[r²SCAN+rVV10] antipolar orthorhombic (Pbca) ZrO2 with Ti on 12.5% of the cation sites, stress-free, one quasi-random Zr28Ti4O64 cell (remark: not checked against measurements): energy relative to the polar Pca21 phase = -7.2 meV per formula unit
[LDA] HfO2 in the monoclinic P21/c phase with cation-site fractions of 6.25% Y and 3.12% Ti and a compensating O-site vacancy fraction of 1.56%, stress-free, one quasi-random Hf29Y2TiO63 cell (remark: not checked against measurements): energy relative to the polar Pca21 phase = -44.5 meV per formula unit
[r²SCAN] non-polar orthorhombic (Pbcn) HfO2 with Ta on 12.5% of the cation sites and compensating vacancies on 3.12% of the cation sites, stress-free, one quasi-random Hf27Ta4O64 cell (remark: not checked against measurements): energy relative to the polar Pca21 phase = -9.8 meV per formula unit
[HSE06 on r²SCAN+rVV10 geometries] monoclinic (P21/c) Hf0.5Zr0.5O2 with Nb on 12.5% of the cation sites and compensating vacancies on 3.12% of the cation sites, stress-free, one quasi-random Zr14Hf13Nb4O64 cell (remark: not checked against measurements): energy relative to the polar Pca21 phase = -74.7 meV per formula unit
[HSE06 on r²SCAN+rVV10 geometries] tetragonal (P42/nmc) ZrO2 with Ba on 6.25% of the cation sites and compensating vacancies on 3.12% of the O sites, stress-free, one quasi-random Zr30Ba2O62 cell (remark: the same calculation in r2SCAN+rVV10 missed its lab check; the tetragonal cell is distorted, and is tetragonal only on average): energy relative to the polar Pca21 phase = -12.2 meV per formula unit
[r²SCAN+rVV10] antipolar orthorhombic Pbca Hf0.5Zr0.5O2 with a manganese cation fraction of 9.38% and a compensating oxygen-vacancy concentration of 4.69% of O sites, stress-free, one quasi-random Zr15Hf14Mn3O61 cell (remark: not checked against measurements): energy relative to the polar Pca21 phase = -15.8 meV per formula unit
[LDA] antipolar orthorhombic Pbca Hf0.5Zr0.5O2 with a samarium cation fraction of 12.5% and a compensating oxygen-vacancy concentration of 3.12% of O sites, stress-free, one quasi-random Hf14Zr14Sm4O62 cell (remark: not checked against measurements; the polar phase is strongly distorted): energy relative to the polar Pca21 phase = 3.2 meV per formula unit
[PBEsol] tetragonal (P42/nmc) ZrO2 with Gd on 12.5% of the cation sites, Si on 6.25% of the cation sites and compensating vacancies on 3.12% of the O sites, stress-free, one quasi-random Zr26Gd4Si2O62 cell (remark: the same calculation in r2SCAN+rVV10 missed its lab check; the polar phase is strongly distorted; the tetragonal cell is distorted, and is tetragonal only on average): energy relative to the polar Pca21 phase = -60.9 meV per formula unit
[PBEsol] Sn-doped tetragonal ZrO2 (P42/nmc) with 18.8% of the cation sites substituted, stress-free, one quasi-random Zr26Sn6O64 cell (remark: the same calculation in r2SCAN+rVV10 missed its lab check): energy relative to the polar Pca21 phase = 20.1 meV per formula unit
[LDA] antipolar orthorhombic Pbca HfO2 with an indium cation fraction of 6.25% and a compensating oxygen-vacancy concentration of 1.56% of O sites, stress-free, one quasi-random Hf30In2O63 cell (remark: not checked against measurements): energy relative to the polar Pca21 phase = -12.6 meV per formula unit
[PBEsol] tetragonal (P42/nmc) HfO2:La with La at a cation-site fraction of 12.5% and compensating V_O at an O-site fraction of 3.12%, stress-free, one quasi-random Hf28La4O62 cell (remark: the same calculation in r2SCAN+rVV10 missed its lab check; the tetragonal cell is distorted, and is tetragonal only on average; nearer to cubic than to tetragonal): energy relative to the polar Pca21 phase = -16.0 meV per formula unit
[r²SCAN+rVV10] non-polar orthorhombic (Pbcn) HfO2 with N on 6.25% of the anion sites and compensating vacancies on 3.12% of the O sites, stress-free, Hf32O58N4 cell (remark: not checked against measurements): energy relative to the polar Pca21 phase = 136.9 meV per formula unit
[LDA] antipolar orthorhombic (Pbca) Hf0.5Zr0.5O2 with Y on 3.12% of the cation sites, Gd on 3.12% of the cation sites and compensating vacancies on 1.56% of the O sites, stress-free, one quasi-random Hf15Zr15YGdO63 cell (remark: not checked against measurements): energy relative to the polar Pca21 phase = -11.9 meV per formula unit
[HSE06 on r²SCAN+rVV10 geometries] Hf0.5Zr0.5O2 in the monoclinic P21/c phase with cation-site fractions of 6.25% Al and 3.12% Ce and a compensating O-site vacancy fraction of 1.56%, stress-free, one quasi-random Zr15Hf14Al2CeO63 cell (remark: not checked against measurements): energy relative to the polar Pca21 phase = -58.1 meV per formula unit
[r²SCAN+rVV10] tetragonal (P42/nmc) Hf0.5Zr0.5O2 with Sc on 12.5% of the cation sites and compensating vacancies on 3.12% of the O sites, stress-free, one quasi-random Hf14Zr14Sc4O62 cell (remark: this method missed its lab check): energy relative to the polar Pca21 phase = 4.9 meV per formula unit
[PBEsol] antipolar orthorhombic Pbca ZrO2 with an iron cation fraction of 18.8% and a compensating oxygen-vacancy concentration of 4.69% of O sites, stress-free, one quasi-random Zr26Fe6O61 cell (remark: not checked against measurements): energy relative to the polar Pca21 phase = -9.9 meV per formula unit